Q: What does G0W0@r²SCAN give for Al6ScBC6 [R-3m]?
A: The theoretical min. direct gap (G0W0, incl. SOC) is 2.61 eV and the theoretical Eg,dir − Eg (G0W0+SOC) is 1.06 eV.